Calculated properties

crystal  space group  case  theory  result  measured
ordered CdSe₀.₅Te₀.₅  R3m  (0001) in-plane biaxial strain of -2%  bond-order (force field)  minimum optical phonon frequency ω_min at the Γ point (imaginary modes negative) 54.85 cm⁻¹  -
GaAlAsSb  R3m  (0001) in-plane biaxial strain of +1%  PBE  minimum optical phonon frequency ω_min at the Γ point (imaginary modes negative) 56.27 cm⁻¹  -
fluorite magnesium difluoride  Fm3̄m  -  PBE  minimum optical phonon frequency ω_min at the Γ point (imaginary modes negative) 234.4 cm⁻¹; average high-frequency dielectric constant 2.097  MgF2 (rutile, P42/mnm): electronic permittivity = 1.9
SnCSi₂O₈  Immm  -  PBEsol  minimum optical phonon frequency ω_min at the Γ point (imaginary modes negative) -446.2 cm⁻¹; average high-frequency dielectric constant 4.785; mean long-wavelength refractive index 2.187  -